DFT results

Task: estimate the RPBE-D3//r²SCAN+rVV10 result for Ta(OEt)5 adsorbed on α-cristobalite SiO2(101) with 4.9 single silanols per nm² (adsorbed without dissociation, 0.61/nm²) (remark: the same calculation in r2SCAN+rVV10 missed its lab check; counts from the monomer, though the vapour can be largely dimers).
Answer: adsorption energy, negative when adsorption is favourable -1.27 eV

Task: estimate the rev-vdW-DF2 result for H₂ on F-precovered Mo(110) (10.7 F/nm²) (slab cell with a surface area of 1.12 nm²) (remark: this method missed its lab check on clean surfaces; an adsorbed state may be short-lived; the layer has a lower arrangement that the search missed).
Answer: surface binding energy of the adsorbate, E_b (negative if bound) -0.30 eV

Task: estimate the vdW-DF2 result for AlMeCl2 adsorbed on bare TiN(100) (adsorbed without dissociation, 0.86/nm²) (remark: the same calculation in r2SCAN+rVV10 missed its lab check; counts from the monomer, though the vapour can be largely dimers).
Answer: adsorption energy, negative when adsorption is favourable -1.99 eV

Task: estimate the HSE06-D3//r²SCAN+rVV10 result for SiMe3F adsorbed on amorphous HfO2 with 6.7 OH per nm² (adsorbed without dissociation, 0.84/nm²) (remark: not checked against measurements; one small patch, and a learned potential made the glass).
Answer: adsorption energy, negative when adsorption is favourable -0.98 eV

Task: estimate the RPBE result for N(ads) on bare Cu(100), atomic adsorption (adsorbate density 0.99 nm^-2) (remark: the same calculation in r2SCAN+rVV10 missed its lab check).
Answer: adsorption energy, negative when adsorption is favourable -4.20 eV and E_ads (vs. ½ N₂) 0.86 eV

Task: estimate the r²SCAN+rVV10 result for SiH₂Cl₂-adsorbed hydroxylated bixbyite In₂O₃ (111) surface, 3.4 bridging OH groups/nm² (adsorbed without dissociation, 0.56/nm²) (remark: not checked against measurements; a bond of the surface opens).
Answer: adsorption energy, negative when adsorption is favourable -1.71 eV

Q: What does rev-vdW-DF2//r²SCAN+rVV10 give for CO adsorbed on Si(111), with one CH3 on each top Si atom (coverage 0.87 per nm², intact) (remark: not checked against measurements)?
A: The adsorption energy, negative when adsorption is favourable is -0.08 eV.

Task: estimate the rev-vdW-DF2 result for atomic Cl adsorbed on Ni/Si-terminated NiSi(111) precovered with 1.9 (Cp) per nm² (slab cell with a surface area of 1.54 nm²) (remark: this method missed its lab check on clean surfaces).
Answer: surface binding energy of the adsorbate, E_b (negative if bound) -3.97 eV

Q: What does RPBE-D3//r²SCAN+rVV10 give for atomic H adsorbed on fluorinated α-Al2O3(0001), with 15.3 bridging F per nm² (coverage 0.73 per nm²) (remark: not checked against measurements)?
A: The adsorption energy, negative when adsorption is favourable is -0.03 eV and the E_ads (vs. ½ H₂) is 2.26 eV.

Q: What does optB88-vdW//rev-vdW-DF2 give for atomic Cl adsorbed on Al-terminated Al3Ta(110) (remark: the same calculation in rev-vdW-DF2 missed its lab check)?
A: The surface binding energy of the adsorbate, E_b (negative if bound) is -3.90 eV and the formation energy ΔE_f with respect to gaseous HCl and H₂ is -1.69 eV.

Task: estimate the rev-vdW-DF2//r²SCAN+rVV10 result for Pt(MeCp)Me3 adsorbed on bare β-Ga2O3(010) (adsorbed without dissociation, 0.73/nm²) (remark: not checked against measurements; partly dissociated, with a bond stretched by over 18%; the surface is metastable, as it has a lower form).
Answer: adsorption energy, negative when adsorption is favourable -1.26 eV

Task: estimate the HSE06-D3//r²SCAN+rVV10 result for ZrCp(NMe2)3 adsorbed on Si0.5Ge0.5(100)-(2×1), with one Cl on each dimer atom (adsorbed without dissociation, 0.82/nm²) (remark: not checked against measurements; the gap nearly closes, so it's sensitive to the cell and method; one random arrangement of the alloy).
Answer: adsorption energy, negative when adsorption is favourable -0.68 eV